First-principles data

According to LC-ωPBE-D3(BJ)/SMD//B3LYP-D4, the Si–H bond-breaking reaction of the model silicon cluster SiH(SiH3)2-H with OH⁻ in water (2 additional explicit H₂O, etchant at 1 mol L⁻¹, associative reaction path) (remark: this method missed its lab check) has a Gibbs free energy of the reactant complex relative to the separated reactants at 25 °C of 31.3 kJ/mol, a ΔG of TS1 for Si-O bond formation at 25 °C with respect to the separate reactants of 42.8 kJ/mol, a Gibbs free energy of the first intermediate (adduct) relative to the separated reactants at 25 °C of 29.1 kJ/mol, a G(INT2) − G(separated reactants) at 25 °C (bond broken, new group on the center) of 51.8 kJ/mol and a ΔG of the product complex vs. separated reactants (25 °C) of -54.6 kJ/mol. According to r²SCAN+rVV10, the reaction Si-O + H2O → Si-OH + H-O of one molecule with one Si-O bond in a-SiO2 (normal density, bond-switching model) (a single typical 1.62 Å bond between the attacked Si (bound to 4 O) and the leaving O (bound to 2 Si, bond angle 157°)) (remark: barely checked against measurements; the glass is a bond-switching model; probably about 0.2 eV too low, to judge by coupled cluster on molecules) has a transition state energy ETS (referenced to the free gas and pristine glass) of 1.57 eV and an activation barrier ΔE‡ referenced to the molecule's most stable precursor state at the bond of 1.99 eV. According to r2SCAN, an In atom (bonded to 6 O; 3.21 Å from the defect) at interstitial H (charge +1; as a hydroxyl; nearest metals Zn at 2.3 Å, In at 2.6 Å, In at 2.7 Å, In at 2.8 Å and In at 2.9 Å) in amorphous 5:1:3 indium-gallium-zinc oxide (remark: such values missed their lab check, which had only other elements; a learned potential made the glass) has a ¹¹⁵In NQCC (C_Q) of 225 MHz and a quadrupolar asymmetry parameter ηQ of 0.70. At the PBE0-D3(BJ)/SMD//B3LYP-D4 with no outer waters level, the aqueous conversion of [Fe(C2H7NO)(H2O)4]²⁺ (octahedral, quintet, ligand bound by 1 alcohol OH and 1 amine N, protonated at coordinated alcohol O) to [Fe(C2H7NO)(H2O)5]²⁺ (octahedral, quintet, ligand bound by 1 amine N, protonated at alcohol O) (balanced by liquid water; ligand, in any protonation state: ethanolamine) (remark: not checked against measurements) shows a standard Gibbs energy change (ΔG°, 25 °C) of 13.0 kJ/mol. At the RPBE level, a C-for-Si substitution in zirconium disilicide [Cmcm, No. 63] (Si (4c), 1NN: Si, 2.60 Å) (remark: not checked against measurements) shows an E_f − E_f,min for C sites, Zr-rich limit bounded by zero native defect formation energy of 1.20 eV, an E_f − E_f,min for C sites, Si-rich limit bounded by zero native defect formation energy of 2.42 eV and a formation energy above that of the most favorable C site, for chemical potentials at the middle of their allowed range of 1.20 eV. According to harmonic transition-state theory on rev-vdW-DF2, cleavage of fluorine from surface-bound SiHF, with SiH and F both staying adsorbed, on CoSi2(111) terminated by silicon (remark: this method missed its lab check on barriers) has a log10 of the forward rate constant in s⁻¹ at 200 °C of 2.4, a log10 of the forward rate constant in s⁻¹ at 300 °C of 4.2, a log10 of the forward rate constant in s⁻¹ at 400 °C of 5.4 and a log10(k_rev/s⁻¹) at 300 °C, per site at unit coverages of 6.2. According to optB88-vdW//rev-vdW-DF2, HCl adsorbed on the Al/Co-terminated CoAl(110) surface (remark: the same calculation in rev-vdW-DF2 missed its lab check on binding energies) has a ΔG_ads (harmonic approximation, 200 °C, 10 Pa) of 0.66 eV, a ΔG_ads (harmonic approximation, 300 °C, 10 Pa) of 0.85 eV and a ΔG_ads (harmonic approximation, 400 °C, 10 Pa) of 1.04 eV. At the r²SCAN with semicore states level, an O atom (bonded to 3 Ga at 1.80 to 2.02 Å) in amorphous Ga2O3 (defect-free, quenched sample 1) (remark: such values missed their lab check; a learned potential made the glass; the sign means little, as η is near 1) shows a C_Q (e²qQ/h) of ¹⁷O of 5.31 MHz. According to DD-RSH-CAM, an interstitial H atom in alpha-arsenic telluride [C2/m, No. 12] (remark: a lower state may be missing; this method missed its lab check) has an upper limit of the stable charge-state range of 1 e and a lowest stable net charge of -1 e. At the PBEsol level, boron displaced off-center from the rhodium lattice site in rhodium [Fm-3m, No. 225] (remark: not checked against measurements) shows a defect formation energy relative to the lowest-energy B site of 1.36 eV. According to RPBE + transition-state theory with r²SCAN vibrations, the Al adatom on the Ca-terminated C15 Al2Ca(111) surface (as-cleaved surface cell kept, top atoms shifted to the lowest minimum found) (remark: the same calculation in r2SCAN missed its lab check on pure metals' adatoms; uses lower magnetic states in which it wasn't relaxed; this form of the face wouldn't be stable in equilibrium) has a log10 of the surface-defect hopping diffusivity in cm²/s at 300 °C of -7.3, a base-10 logarithm of the surface mass-transport coefficient δD in cm³ s⁻¹ at 100 °C, stoichiometric material of -28.5, a base-10 logarithm of the surface mass-transport coefficient δD in cm³ s⁻¹ at 300 °C, stoichiometric material of -21.6 and a base-10 logarithm of the surface mass-transport coefficient δD in cm³ s⁻¹ at 400 °C, stoichiometric material of -19.7. At the CCSD(T)//ωB97X-D3(BJ) level, the gas-phase reaction e + HfH2F → HfH2 + F⁺ + 2e (remark: not checked against measurements; a structure keeps a stray imaginary mode) shows a thermochemical threshold Eth(0 K) of 24.38 eV. At the HISS level, a Si dangling bond (backed by three Si, a model of the Pb1 centre) near the interface of nitrided SiO2 on Si(001) (0.6 Å into the Si from interface 2) (remark: one site in one model; shallow levels aren't counted) shows a q(EF = E_VBM), Si of 0.00 e and an equilibrium defect charge for the Fermi level at EC of Si of -1 e. At the HSE06 ΔSCF on r²SCAN+rVV10 geometries level, an O atom (in C4H13N2OZr; bonded to H and Zr, and to Zr of the surface) of the adsorbed product of the step O-Zr(NMe2)3* + H2O → O-Zr(NMe2)2(OH)* + HNMe2 (earlier: Zr(NMe2)4 binds at O-H and loses NMe2 as HNMe2) on hydroxyl-covered monoclinic ZrO2(-111) with a bridging OH density of 4.5 × 10¹⁴ cm⁻² (surface concentration Γ = 0.75 nm⁻²) (remark: its lab check passed, but had no case like this; the product may have lower forms) shows an O 1s BE (vs. E_vac of the adsorbate-free surface, one-point calibration to experiment) of 536.72 eV and a binding energy offset of the oxygen 1s photoemission peak from the substrate's own peak of 2.09 eV. According to LDA, wurtzite GaN with 2.08% Li and 4.17% Si on the cation sublattice (zero stress, one Ga45Si2LiN48 special quasirandom structure (SQS), single-domain) (remark: not checked against measurements) has an elastic stiffness constant C11 of 361 GPa, an elastic stiffness constant C12 of 135 GPa, an elastic stiffness constant C13 of 99 GPa, an elastic stiffness constant C33 of 401 GPa and an elastic stiffness constant C44 of 95 GPa. At the RPBE level, interstitial O at the (131) twin boundary in C54 TiSi2 (area per solute 0.73 nm², axis convention a < b < c) (remark: not checked against measurements) shows an effect of solute on work of separation, per solute atom, Rice-Wang (positive = cohesion-enhancing, negative = embrittling), ground-state solute site on either fracture surface of -2.23 eV. According to ωB97M-V/C-PCM//B3LYP-D4, the aqueous cleavage of the Zn-O bond of Zn(OH)(H2O)2-OZn(OH)(H2O)2 (a cluster model of an oxide of In, Ga, Zn or Sn, such as IGZO or ITO) by HF2⁻ with NH4⁺ (3 additional explicit water molecules, 1 M preassociated etchant, incoming ligand binds to the metal first) (remark: this method missed its lab check; includes the metal's uptake of water; the metal may hold too few waters; forms with a further bridge, which can be much lower, were left out) has a Gibbs free energy of the reactant complex relative to the separated reactants at 25 °C of -36.9 kJ/mol, a ΔG of TS1 for Zn-F bond formation at 25 °C with respect to the separate reactants of -24.6 kJ/mol, a G_rel of the intermediate after coordination of a new non-water ligand to the metal and before bond cleavage (25 °C, reference: separated reactants) of -50.4 kJ/mol, a Gibbs free energy change ΔG on going from the separated reactants to the second TS (Zn–O scission) at 25 °C of -12.7 kJ/mol and a ΔG of the product complex vs. separated reactants (25 °C) of -25.8 kJ/mol. At the r²SCAN with HSE06 band edges level, a Hf-for-Ge substitution in zinc blende GeSi shows a sole stable charge state of 0.00 e. At the optB88-vdW//rev-vdW-DF2 level, the dissociation of Ti(cyclo[CCHCHCHCHCH])* into Ti* and cyclo[CCHCHCHCHCH]* on the Al-terminated Al3Ti(110) surface (remark: this method puts whole depositions too far uphill) shows a reaction energy with each species adsorbed separately of 1.47 eV. According to ωB97X-D3(BJ), gaseous In(OAc)2⁺ (singlet, cation of: bis(acetato)indium) has a Hirshfeld charge on In of 1.03 e and a Hirshfeld charge on each acetato ligand of -0.02 e. At the scalar-relativistic Hartree-Fock level, the isolated neutral Te–Ba diatomic system (lowest state found, E(AB) − E(A) − E(B)) (remark: not checked against measurements) shows an interaction energy ΔE_int at 1.4 Å of 83.83 eV, an interaction energy ΔE_int at 1.5 Å of 60.08 eV, an interaction energy ΔE_int at 1.6 Å of 43.19 eV, an interaction energy ΔE_int at 1.8 Å of 22.14 eV, an interaction energy ΔE_int at 2 Å of 10.84 eV and an interaction energy ΔE_int at 2.2 Å of 4.395 eV. At the LAK on r²SCAN geometries level, a Zn atom (bonded to 4 O; 2.78 Å from the defect) (the lower in coupling of 2 such) at interstitial H (charge +1; as a hydroxyl; nearest metals Zn at 2.5 Å, In at 2.5 Å, Zn at 2.8 Å, In at 2.8 Å and Zn at 2.8 Å) in amorphous 1:3:6 indium-gallium-zinc oxide (remark: such values missed their lab check; a learned potential made the glass) shows a C_Q(⁶⁷Zn) of 33.4 MHz. At the HSE06-D3(BJ)//r²SCAN+rVV10 level, the reaction O-H* + O-Zr(NEtMe)3* → (O)2Zr(NEtMe)2* + HNEtMe (later ligand exchange; following O-H* + Zr(NEtMe)4 → O-Zr(NEtMe)3* + HNEtMe; the grafted Zr is bonded to one O and one OH of the surface) on amorphous InGaZnO4 with 6.9 OH/nm² (A = 1.16 nm² per surface cell) (remark: r2SCAN+rVV10 missed its lab check on barriers; a higher saddle may lie on the way; may be largely strain; one patch of a glass that a learned potential made; other bonds change too; the saddle covers only a later part of the step; the saddle may be that of another motion) shows a reverse reaction barrier relative to the adsorbed product state of 0.99 eV and an overall barrier height, largest energy difference between any state and a later, higher one, counting desorption of 1.01 eV. At the HSE06 level, a Mo-for-B substitution in Al7BN8 [Cm, No. 8] (ordered alloy) shows an upper limit of the stable charge-state range of 3 e. According to CCSD(T)//ωB97X-D3(BJ), the gas-phase dissociative electron attachment e⁻ + ZrOF → ZrF⁻ + O (remark: not checked against measurements) has a thermochemical threshold Eth(0 K) of 6.88 eV. At the r²SCAN + Boltzmann transport with a constant mean free path level, GaHf2Sb3 [P-4m2, No. 115] (cell and coordinates from the r²SCAN meta-GGA) (remark: this method missed its lab check; the mean Hall coefficient's sign depends on the scattering that is assumed; so anisotropic that a polycrystal's value can lie far from the mean) shows a normal Hall coefficient at 295 K (low field along a, negative for n-type conduction) of 1.25 ×10⁻¹⁰ m³/C, a weak-field ordinary Hall constant at 295 K for a c-axis field (positive if hole-like) of 2.24 ×10⁻¹⁰ m³/C and a directionally averaged low-field Hall coefficient R0 at T = 295 K of 1.58 ×10⁻¹⁰ m³/C. At the transition-state theory on r²SCAN+rVV10 level, the reaction Si-O + H2O → Si-OH + H-O of one molecule with one Si-O bond in amorphous SiOCN with 11% H (modelled as Si40O40N18C10H14) (at one 1.68 Å bond picked for a low transition state, with the attacked Si bonded to 2 O and 2 C, and the leaving O to 2 Si at an angle of 133° to the bond) (remark: not checked against measurements; the glass is a bond-switching model; the attacked bond doesn't fully break; no tunnelling or back reaction) shows a base-10 logarithm of the ZPE-inclusive rate prefactor in s⁻¹ at 25 °C of 14.3, a log10(k/s⁻¹) at 400 °C, with the molecule already next to the bond of 8.6, a log10 of the number of reactions per bond per second at 400 °C when equilibrated with the gas at 1 bar of 1.9, a base-10 logarithm of the ZPE-inclusive rate prefactor in s⁻¹ at 400 °C of 13.5, a log10(k/s⁻¹) at 900 °C, with the molecule already next to the bond of 10.4 and a log10 of the number of reactions per bond per second at 900 °C when equilibrated with the gas at 1 bar of 3.2. At the r2SCAN level, GaAs (F-43m) with Mg replacing 3.12% of the Ga atoms (6.9×10²⁰ cm⁻³) (neutral dopants in a periodic supercell, undoped r2SCAN lattice parameters, without SOC) (remark: not checked against measurements) shows a valence band maximum relative to the Fermi level in the undoped crystal with the same hole density and a uniform neutralising background of 0.224 eV. At the ωB97M-V//r²SCAN+rVV10 level, the reaction Sn* + 4 F* + Sn(acac)2(g) → Sn vacancy + SnF3(acac)(g) + SnF(acac)(g) at a top Sn atom (originally bonded to 6 F) on SnF4(001) (1.65 nm² cell) (remark: r2SCAN+rVV10 missed its lab check on which materials etch) shows an overall reaction energy per removed atom of 3.63 eV. At the DD-PBE0 on HSE06 geometries level, a complex of an interstitial H atom and a vacant As site in zinc blende gallium arsenide (charge -1, spin 1/2, about C1 symmetry, nucleus: Ga with 3 As at 2.48 to 2.50 Å and 1 H at 2.56 Å, with the most spin) (remark: this charge is never the stable one) shows a local spin population from Voronoi analysis of 0.321 electrons. At the r²SCAN+rVV10 level, the reaction O-H* + MoF6 → O-MoF5* + HF (with that O pulled off the surface in the product's settled form) on amorphous TiO2 with 4.1 OH per nm² (1.46 nm² cell) (remark: one patch of a glass that a learned potential made) shows a r(Mo–O) for the bond formed, product structure of 1.74 Å. According to PBE0-D3(BJ)//ωB97X-D3(BJ), the electron-impact fragmentation of ClCN gas into the anion CCl⁻ and the atomic cation N⁺ (parent molecule: cyanogen chloride) (remark: not checked against measurements) has a thermochemical threshold Eth(0 K) of 21.31 eV.